{"formula": "P21/c ZrO2 with 6.25% of the cations replaced by Ba, charge-balanced by O vacancies at 3.12% site concentration", "case": "ε_xx = ε_yy = +2% referred to the polar phase's (111) plane, this phase's own lowest-energy orientation, one SQS realization, Zr30Ba2O62", "xc": "HSE06 on r²SCAN+rVV10 geometries", "remark": "not checked against measurements", "computed band gap (counting any defect levels) [eV]": 5.33}
{"formula": "Br transfer from adsorbed SiBr2Cl to the Mo/Si-terminated tetragonal MoSi2(110) surface to give SiBrCl* and Br*", "xc": "harmonic transition-state theory on RPBE//rev-vdW-DF2", "log10 k_f(200 °C) in s⁻¹": 11.7, "log10 k_f(300 °C) in s⁻¹": 11.9, "log10 k_f(400 °C) in s⁻¹": 12.0, "log10 of the reverse rate coefficient in s⁻¹ per surface site at 300 °C, for unit coverages of the reacting species": 10.1}